Simulation summary

We ran r²SCAN on HSE06 geometries on the Au(Si)-C(Si) associate in diamond cubic silicon (charge -1, spin 1, about C3v symmetry, nucleus: Si with 4 Si at 2.36 to 2.37 Å, 5.97 Å from the atom with the most spin, mean of 6 alike) and found that its integrated spin magnetization in the atom's Voronoi volume is 0.035 electrons.